Simulation summary

Crystal; Symmetry; System; Functional; Result
GdAg8Hg15ZnB7Se32; P-4; -; r2SCAN+rVV10; volume 24.0 Å³/atom
Ba3Si2O7; P2_1/c; ion: Cu, by: interstitial, directions: 1; r2SCAN (on a learned potential's structures, which DFT didn't relax again where its forces were small, with any size correction from that potential's own relaxations); interstitial Cu migration barrier along the lowest-energy path 1.18 eV
Sr3(BO3)As; P6_3/mmc; -; DFT-r2SCAN; volume 19.6 Å³/atom
CsAlSi3As4; P2; -; DFT-r2SCAN; formation energy per atom -0.37 eV/atom
VSiO(PO4)2; P4/ncc; -; r2SCAN+U; formation energy of a surface O vacancy 2.39 eV
Nb5MoC6; Pmma; -; DFT-r2SCAN; computed band-gap energy 0.00 eV
Al2VTe4; R-3m; -; r2SCAN+rVV10; volume 29.9 Å³/atom
BaSrLaAlO5; Pbcm; -; PBEsol, at the ground state's structure; estimated depth of the Ce³⁺ 5d level below the conduction band edge 0.57 eV
K2Sb4O11; C2/m; -; DFT-r2SCAN; volume 15.6 Å³/atom
Ba2Cr2Ti4O13; C2/m; -; DFT-HSE06; net spin moment 0.00 μB per atom
Ba3Nb2O7(O2); Cm; -; DFT-HSE06; "computed minimum direct energy gap 5.78 eV; computed band gap in the presence of spin-orbit coupling 5.69 eV"
LiBeGa4As5; I-4; -; DFT-r2SCAN; "ionisation energy of a hydrogen-like donor 6.6 meV; hydrogenic donor radius 81.1 Å; static dielectric constant for point-charge screening 13.5"